Calculated properties

- antipolar orthorhombic Pbca ZrO₂ with a titanium cation fraction of 6.25%, coherent with the (111) plane of the polar phase at +3% biaxial strain, in its own most stable orientation, one SQS supercell (Zr₃₀Ti₂O₆₄): r²SCAN+rVV10 average Bader charge of Ti 2.35 e, average Bader charge of Zr 2.69 e, average Bader charge of O -1.33 e
- initially bare Ge(100), with buckled dimers (p(2×2)), after adsorbing 12.5 Cl per nm², 1.28 nm² cell: r²SCAN+rVV10 (remark: a rebuilt layer, which a real surface needn't reach) initial mean Bader charge on lifted surface Ge with 2 bonds to added Cl 0.07 e, mean Bader charge after the modification, lifted surface Ge bonded to 2 Cl of the added atoms 1.04 e, mean Ge–Ge back-bond length before modification (intact bonds, lifted surface Ge bonded to 2 added Cl) 2.531 Å, average length of the intact Ge–Ge back bonds after surface modification, for a lifted surface Ge bonded to 2 added Cl 2.503 Å